Computed values

According to GFN1-xTB (tight binding), B5AlN4P2 (space group R3, #146) ((0001) in-plane biaxial strain of +0.5%) has an electron effective mass m* of 0.62 m_e.
At the HSE06+D3(BJ) level, C5H10N10S2 (space group P-1) shows an electron effective mass m* of 2.81 m_e.
At the r²SCAN+D3(BJ) level, CaAsS3 (space group R-3) shows an electron effective mass m* of 0.78 m_e.
According to AM05, Ag4SiGeS6 (space group P1, #1) has an electron effective mass m* of 0.17 m_e.
At the DFT (PBEsol) level, Cd4Te3Se (space group P-43m, #215) ((001) in-plane biaxial strain of -0.8%) shows an electron effective mass m* of 0.05 m_e.
At the DFT (PBEsol) level, PbZn3Se3Te (space group Imm2, #44) shows an electron effective mass m* of 0.32 m_e.
According to WC, Mg2CdSn2S5 (space group R3m, #160) has an electron effective mass m* of 0.78 m_e.
According to TASK, RbNbS3 (space group Amm2, #38) has an electron effective mass m* of 0.37 m_e.
According to SOGGA, C16H12N8Se2 (space group P-1, #2) (at a pressure of 1.5 GPa) (remark: doubtful) has an electron effective mass m* of 5.74 m_e.
According to r²SCAN+rVV10, carbon bisulfide (CS2) (space group P4_2/mnm, #136) (at a pressure of 0.5 GPa) (remark: doubtful) has an electron effective mass m* of 1.03 m_e.
At the hybrid DFT (HSE06) level, LaHfPO6 (space group P312, #149) shows an electron effective mass m* of 0.61 m_e.
According to DFT (PBEsol), caesium cyanide (CsCN) (space group Pmmn, #59) (remark: doubtful) has an electron effective mass m* of 1.02 m_e.
At the HSE06+D3 level, C10H4F2O2Te (space group Pnma, #62) (remark: doubtful) shows an electron effective mass m* of 2.60 m_e.
According to DFT (PBEsol), Pb5CdSn2Te8 (space group Cm, #8) (remark: doubtful) has an electron effective mass m* of 0.13 m_e.
According to DFT (r2SCAN), C4H6 (space group C2/m, #12) has an electron effective mass m* of 0.67 m_e.
In experiments on unstrained TiO2 (anatase, I41/amd), the electron mass is 1 m_e (single crystal). At the vdW-DF-cx level, anatase titanium(IV) oxide (under +0.75% shear between [001] and [110]) shows an electron effective mass m* of 0.55 m_e.
According to r²SCAN+D3(BJ), C6H2B2Cl2O4 (space group P-1, #2) (at a pressure of 1 GPa) (remark: doubtful: two programs disagree under rVV10) has an electron effective mass m* of 1.82 m_e.
According to r²SCAN+rVV10, CF2OS (space group P2_1/c, #14) (-2.25% biaxial (010) strain at constant perpendicular cell length) has an electron effective mass m* of 3.08 m_e.
At the r²SCAN+D3(BJ) level, SrHOBr (space group P63mc) shows an electron effective mass m* of 0.36 m_e.
Experimentally, Kr (solid, Fm-3m) at ambient pressure has an electron mass of 0.5 m_e (from Wannier series of methyl iodide impurity, impurity absorption spectra). At the r²SCAN+D3(BJ) level, krypton (Kr) (space group Fm-3m, #225) (at a pressure of 8 GPa) shows an electron effective mass m* of 0.34 m_e.
According to DFT (PBEsol), Mg6Te5Se (space group C2/m, #12) (under uniaxial strain of -3.6% in the [010] direction) (remark: doubtful: the gap is so narrow that the bands may be inverted) has an electron effective mass m* of 0.23 m_e.
At the DFT (LDA) level, PtTl2F6 (space group P-3m1) shows an electron effective mass m* of 2.40 m_e.
According to DFT (LDA), Mg2SeS (space group P-4m2, #115) (under uniaxial strain of -2% in the [100] direction) has an electron effective mass m* of 0.23 m_e.
According to rev-vdW-DF2, SnGeS3 (space group P21/c) has an electron effective mass m* of 0.81 m_e.
According to hybrid DFT (HSE06), Mg3Cd2ZnSe6 (space group P3m1, #156) has an electron effective mass m* of 0.17 m_e.
According to DFT (PBEsol), Ag3NO3Se (space group R3c, #161) (under uniaxial strain of +1.5% in the [1-100] direction) has an electron effective mass m* of 0.53 m_e.
According to vdW-DF2, CdBiO2F (space group P21/m) has an electron effective mass m* of 0.92 m_e.
According to r²SCAN+D3(BJ), WMo2Se6 (space group P-6m2) (+3% biaxial strain in the (0001) plane) has an electron effective mass m* of 0.65 m_e.
At the hybrid DFT (HSE06) level, In2AlP2As (space group P3m1, #156) shows an electron effective mass m* of 0.11 m_e.
At the hybrid DFT (HSE06) level, Li2RaGeSe4 (space group I-42m, #121) (under uniaxial strain of -0.8% in the [100] direction) shows an electron effective mass m* of 0.40 m_e.
At the MN12-L level, NiAs-type magnesium telluride (space group P6_3/mmc, #194) (under uniaxial strain of +2% in the [11-20] direction) shows an electron effective mass m* of 0.33 m_e.
At the DFT (r2SCAN) level, Li6PO5F (space group F-43m, #216) shows an electron effective mass m* of 0.67 m_e.